AmCl3 (americium chloride) (space group P63/m), (0001) surface plane, 8.2 Å film; HSE03 (remark: doubtful: it includes the strain energy of another functional's geometry); γ_surf: 0.13 J m-2
HfVO4 (space group P21/c), (010) surface, 7.7 Å film; DFT (r2SCAN); γ_surf: 0.98 J m-2
ordered ScTe0.5Se0.5 (space group P-6m2), (11-20) surface plane, 5.8 Å film; DFT (r2SCAN); γ_surf: 0.84 J m-2
BeCu2I4 (beryllium copper iodide) (space group I-42m), (101) surface plane, 21.0 Å film; r2SCAN+D4; γ_surf: 0.21 J m-2
InBN2 (space group I-42d), (110) surface plane, 7.9 Å film; hybrid DFT (HSE06); γ_surf: 1.21 J m-2
Sr2Ag6Sn intermetallic (space group P-3m1), (11-20) surface plane, 11.9 Å film; DFT (r2SCAN); γ_surf: 0.74 J m-2
AlGeO3 (space group P-31m), (10-10) surface plane, 12.6 Å film; DFT-PBEsol; γ_surf: 1.39 J m-2
RbSbF3Br (space group P-1), (010) surface plane, 6.8 Å film; SOGGA (remark: doubtful: it includes the strain energy of another functional's geometry); γ_surf: 0.15 J m-2
La2OSe2 (space group Cmc21), (100) surface plane, 6.2 Å film; r2SCAN+rVV10; γ_surf: 1.04 J m-2
Y4ScCu5 (space group P4/mmm), (110) surface, 9.6 Å film; DFT (LDA) (remark: doubtful: it includes the strain energy of another functional's geometry); γ_surf: 1.32 J m-2
Mg3Ga intermetallic (space group P-6m2), (11-20) surface plane, 9.5 Å film; HISS (remark: doubtful: it includes the strain energy of another functional's geometry); γ_surf: 0.74 J m-2
BaCo2Ge2 (space group I4/mmm), (100) surface, 7.9 Å film; DFT-PBEsol; γ_surf: 1.09 J m-2